Crystal; Method; d_min(C–Al), adsorbate C to surface Al [Å]; Longest intra-adsorbate C-C bond length [Å]
cyclo[CH₂CH₂CH₂CH₂CH] on the Al termination of θ-CuAl₂(001); rev-vdW-DF2; 2.02; 1.56